First-principles data

Formula, Functional, Common logarithm of the gate leakage current per unit area [A/cm²]
"ZrN on 2.3 nm HfO2 and 0.7 nm SiO2, cap plane with 2 Al, oxygen plane with 3 vacant, contact plane with 4 vacant, second plane with 3 O", Tsu-Esaki tunnelling with the PBEsol/HSE06 barrier and PBEsol band mass, -4.95
WC/HfO2 (2.6 nm)/SiO2 (0.7 nm) with 2 Re in the contact plane, Tsu-Esaki tunnelling with the PBEsol/HSE06 barrier and PBEsol band mass, -7.40